DFT-r2SCAN gives MgPt7 (Fm-3m, No. 225) a crystallographic density Dx of 18.96 g/cm3, a signed distance to the hull of all other phases (positive above) of -18 meV per atom, a crystal binding energy relative to isolated atoms of 5.53 eV atom⁻¹ and an electronic density of states at the Fermi level N(EF) of 1.14 per eV per atom. r²SCAN+D4 gives AuTeBr7 (Cm, No. 8) a crystallographic density Dx of 4.20 g/cm3 and a signed distance to the hull of all other phases (positive above) of 53 meV per atom. DFT-r2SCAN gives Ag3PS4 (Pmn2_1, No. 31) a crystallographic density Dx of 4.67 g/cm3, a signed distance to the hull of all other phases (positive above) of -21 meV per atom and a crystal binding energy relative to isolated atoms of 3.24 eV atom⁻¹. DFT-r2SCAN predicts that LiBaAuSb2 (P4/nmm) has a crystallographic density Dx of 7.18 g/cm3, a signed distance to the hull of all other phases (positive above) of 34 meV per atom, a crystal binding energy relative to isolated atoms of 3.24 eV atom⁻¹ and an electronic density of states at the Fermi level N(EF) of 0.35 per eV per atom. DFT-r2SCAN predicts that KSrTaO4 (P4/nmm, No. 129) has a crystallographic density Dx of 5.91 g/cm3, a signed distance to the hull of all other phases (positive above) of -1 meV per atom and a crystal binding energy relative to isolated atoms of 6.14 eV atom⁻¹. DFT-PBEsol gives ScMoB3 (Cmcm, No. 63) a crystallographic density Dx of 5.90 g/cm3 and an electronic density of states at the Fermi level N(EF) of 0.18 per eV per atom. DFT-r2SCAN predicts that Ta4C3 (Pm-3m) has a crystallographic density Dx of 14.56 g/cm3, a signed distance to the hull of all other phases (positive above) of 180 meV per atom, a crystal binding energy relative to isolated atoms of 8.34 eV atom⁻¹ and an electronic density of states at the Fermi level N(EF) of 0.51 per eV per atom. r²SCAN+rVV10 gives Na5PS4Cl2 (Amm2, No. 38) a crystallographic density Dx of 2.04 g/cm3, a signed distance to the hull of all other phases (positive above) of 51 meV per atom and a crystal binding energy relative to isolated atoms of 3.38 eV atom⁻¹. DFT-r2SCAN predicts that CaBe2Ge2 (I4/mmm, No. 139) has a crystallographic density Dx of 4.22 g/cm3, a crystal binding energy relative to isolated atoms of 3.78 eV atom⁻¹ and an electronic density of states at the Fermi level N(EF) of 0.202 per eV per atom. In the lab, CaBe2Ge2 (CaBe2Ge2 type, P4/nmm) shows a density of 4.21 g/cm³ (X-ray diffraction). DFT-r2SCAN gives hexagonal La2O2S a crystallographic density Dx of 5.72 g/cm3, a signed distance to the hull of all other phases (positive above) of -121 meV per atom and a crystal binding energy relative to isolated atoms of 6.75 eV atom⁻¹. Experimentally, La2O2S (P-3m1) has a density of 5.87 g/cm³ (293 K). DFT-r2SCAN gives Y4PdIn12 (Im-3m) a crystallographic density Dx of 7.46 g/cm3, a signed distance to the hull of all other phases (positive above) of 34 meV per atom, a crystal binding energy relative to isolated atoms of 3.44 eV atom⁻¹ and an electronic density of states at the Fermi level N(EF) of 0.22 per eV per atom. vdW-DF3-opt2 predicts that Ta2SeS5 (P2_1/m, No. 11) has a crystallographic density Dx of 6.49 g/cm3, a signed distance to the hull of all other phases (positive above) of 18 meV per atom and an electronic density of states at the Fermi level N(EF) of 0.10 per eV per atom. DFT (LDA) gives Mg2ZrS4 (Cmmm) a crystallographic density Dx of 3.29 g/cm3. DFT-r2SCAN gives Sc16O21 (P-1) (no spin) a crystallographic density Dx of 3.68 g/cm3 and a crystal binding energy relative to isolated atoms of 6.96 eV atom⁻¹. r²SCAN+rVV10 predicts that CuAl3 (P4/mmm, No. 123) has a crystallographic density Dx of 4.13 g/cm3, a signed distance to the hull of all other phases (positive above) of 57 meV per atom, a crystal binding energy relative to isolated atoms of 3.93 eV atom⁻¹ and an electronic density of states at the Fermi level N(EF) of 0.29 per eV per atom. r²SCAN+rVV10 gives NbC2O4 (Amm2, No. 38) a crystallographic density Dx of 2.78 g/cm3 and a crystal binding energy relative to isolated atoms of 6.41 eV atom⁻¹.